* Mg2InSbTe2 (R3m): G0W0@r2SCAN (remark: or more) mh* (G0W0, heaviest direction) 50 m_0
* ZrNbWO6(AsO4) (P42), start: r²SCAN, carriers: holes: G0W0@r2SCAN (remark: or more) mh* (G0W0, heaviest direction) 50 m_0